rev-vdW-DF2 predicts that VPtS4 in Cm (magnetic moments in a 120° spiral) has a mean distance to the nearest neighbour of 2.332 Å.
r2SCAN predicts that In2Al4As3Bi3 in P3m1 (lattice parameters set to In2Al4As3Sb3 values) has a mean distance to the nearest neighbour of 2.586 Å and a mean distance from the Bi site to its 4 nearest neighbours of 2.699 Å.
r2SCAN+D3(BJ) gives PdAgBr6 in C2/m (+1.5% equibiaxial strain in (001), other strain components zero) a mean distance to the nearest neighbour of 2.514 Å, a shortest distance from Pd to its first shell of neighbours of 2.493 Å and a longest distance from Pd to its first shell of neighbours of 2.513 Å.
r2SCAN+rVV10 gives Sn4AtI7 in Cm (lattice parameters set to Pb4AtI7 values) a mean distance to the nearest neighbour of 3.205 Å and a mean distance from the Sn site to its 6 nearest neighbours of 3.213 Å.
HSE06 gives Si3C4 in C2/m (shear strain of +3% between the [100] and [010] directions) a mean distance to the nearest neighbour of 1.698 Å, a shortest distance from C to its first shell of neighbours of 1.561 Å and a longest distance from C to its first shell of neighbours of 1.920 Å.
r2SCAN+rVV10 gives TaCoSe5 in Cmcm (on the lattice of TaCoTe5) (remark: doubtful: the cells may be in different spin or electronic states, so their differences needn't come from the stated change) a mean distance to the nearest neighbour of 2.522 Å and a mean distance from the Se site to its first shell of neighbours of 2.507 Å.
r2SCAN predicts that CuZnInSe3 in Cm (lattice parameters set to CuZnGaSe3 values) has a mean distance to the nearest neighbour of 2.392 Å and a mean distance from the In site to its 4 nearest neighbours of 2.569 Å.
r2SCAN predicts that PbHgSeTe in P3m1 (lattice parameters set to CdHgSeTe values) has a mean distance to the nearest neighbour of 2.785 Å and a mean distance from the Pb site to its 4 nearest neighbours of 2.978 Å.
HSE06+D3 predicts that CH4N2Se in Pmc21 (lattice parameters set to CH4N2S values) has a mean distance to the nearest neighbour of 1.159 Å and a mean distance from the Se site to its first shell of neighbours of 1.863 Å.
r2SCAN gives BeMg3S4 in I-42m (lattice parameters set to BeCd3S4 values) a mean distance to the nearest neighbour of 2.326 Å and a mean distance from the Mg site to its 4 nearest neighbours of 2.511 Å.
r2SCAN gives Zr2ScFe2Cu in I4mm (+3.6% equibiaxial strain in (110), other strain components zero) a mean distance to the nearest neighbour of 2.764 Å, a shortest distance from Sc to its first shell of neighbours of 2.777 Å and a longest distance from Sc to its first shell of neighbours of 3.678 Å.
r2SCAN predicts that Zn4Cu3 in I4/mmm (+3% strain along [110], no Poisson relaxation) has a mean distance to the nearest neighbour of 2.514 Å, a shortest distance from Cu to its first shell of neighbours of 2.499 Å and a longest distance from Cu to its first shell of neighbours of 3.021 Å.
r2SCAN gives cobalt monoboride in I41/amd (+1% equibiaxial strain in (001), other strain components zero) a mean distance to the nearest neighbour of 1.927 Å, a shortest distance from B to its first shell of neighbours of 1.810 Å and a longest distance from B to its first shell of neighbours of 1.810 Å.
r2SCAN predicts that Pt3Pd4Ge4 in P3m1 (on the lattice of Pt3Ni4Ge4) has a mean distance to the nearest neighbour of 2.420 Å and a mean distance from the Pd site to its first shell of neighbours of 2.655 Å.
PBEsol predicts that Hf2PdPtGe2 in Pmc21 (lattice parameters set to Nb2PdPtGe2 values) has a mean distance to the nearest neighbour of 2.539 Å and a mean distance from the Hf site to its 15 nearest neighbours of 3.009 Å.
PBEsol gives LaCmBr3Cl3 in P-6 (+3% strain along [11-20], no Poisson relaxation) a mean distance to the nearest neighbour of 2.944 Å, a shortest distance from La to its first shell of neighbours of 2.901 Å and a longest distance from La to its first shell of neighbours of 3.177 Å.
r2SCAN gives Ru3Ir2Si5 in C2/m (lattice parameters set to Co3Ir2Si5 values) a mean distance to the nearest neighbour of 2.350 Å and a mean distance from the Ru site to its first shell of neighbours of 2.538 Å.
r2SCAN predicts that MoCu5 in P-62m (on the lattice of MoPd5) has a mean distance to the nearest neighbour of 2.728 Å and a mean distance from the Cu site to its 12 nearest neighbours of 2.761 Å.
r2SCAN predicts that elemental silver (+1.5% equibiaxial strain in (111), other strain components zero) has a mean distance to the nearest neighbour of 2.917 Å, a shortest distance from Ag to its first shell of neighbours of 2.917 Å and a longest distance from Ag to its first shell of neighbours of 2.946 Å.
PBEsol gives Fe4ZnGa in C2/m (magnetic ordering: UUD) a mean distance to the nearest neighbour of 2.444 Å.
PBEsol predicts that BaSrZr2O6 in Pmm2 (lattice parameters set to BaSrTi2O6 values) has a mean distance to the nearest neighbour of 2.094 Å and a mean distance from the Zr site to its 6 nearest neighbours of 1.975 Å.
HSE06 predicts that Pb3CdS2Se2 in R3m (-2.25% equibiaxial strain in (11-20), other strain components zero) has a mean distance to the nearest neighbour of 2.862 Å, a shortest distance from Pb to its first shell of neighbours of 2.899 Å and a longest distance from Pb to its first shell of neighbours of 3.018 Å.
PBEsol predicts that Ni2Co3 in I4/mmm (lattice parameters set to Rh2Co3 values) has a mean distance to the nearest neighbour of 2.519 Å and a mean distance from the Ni site to its 12 nearest neighbours of 2.563 Å.
r2SCAN predicts that Ag12NiIn3 in P4/mmm (+2.4% strain along [001], no Poisson relaxation) has a mean distance to the nearest neighbour of 2.893 Å, a shortest distance from Ni to its first shell of neighbours of 2.793 Å and a longest distance from Ni to its first shell of neighbours of 2.953 Å.
PBEsol predicts that MnHgBr2 in C2/m (lattice parameters set to MnHgCl2 values) has a mean distance to the nearest neighbour of 2.846 Å and a mean distance from the Br site to its 3 nearest neighbours of 2.609 Å.
PBEsol gives 1:2 ordered perovskite barium cobalt niobate (shear strain of +6.75% between the [0001] and [11-20] directions) a mean distance to the nearest neighbour of 2.125 Å, a shortest distance from Nb to its first shell of neighbours of 1.920 Å and a longest distance from Nb to its first shell of neighbours of 2.109 Å.
r2SCAN predicts that ScPtAuCu in Pmmm (+2.25% equibiaxial strain in (001), other strain components zero) has a mean distance to the nearest neighbour of 2.837 Å, a shortest distance from Cu to its first shell of neighbours of 2.837 Å and a longest distance from Cu to its first shell of neighbours of 2.895 Å.
PBEsol gives Sc5Co4Ge in P4/mmm (lattice parameters set to Sc5Co4Sn values) a mean distance to the nearest neighbour of 2.724 Å and a mean distance from the Ge site to its 12 nearest neighbours of 3.037 Å.
PBEsol gives Co2NiPd3 in P3m1 (lattice parameters set to Co2NiCu3 values) a mean distance to the nearest neighbour of 2.417 Å and a mean distance from the Pd site to its 12 nearest neighbours of 2.519 Å.
r2SCAN gives ZrRuSi in P-62m (+4.5% strain along [11-20], no Poisson relaxation) a mean distance to the nearest neighbour of 2.599 Å, a shortest distance from Zr to its first shell of neighbours of 2.753 Å and a longest distance from Zr to its first shell of neighbours of 3.112 Å.
PBEsol predicts that AgSc2CSn in P4/mmm (on the lattice of MgSc2CSn) has a mean distance to the nearest neighbour of 2.399 Å and a mean distance from the Ag site to its 2 nearest neighbours of 2.175 Å.
HSE06+D3 predicts that C2H6Hg in P21/c (+2.25% shear strain between [001] and [010]) has a mean distance to the nearest neighbour of 1.204 Å, a shortest distance from Hg to its first shell of neighbours of 2.105 Å and a longest distance from Hg to its first shell of neighbours of 2.107 Å.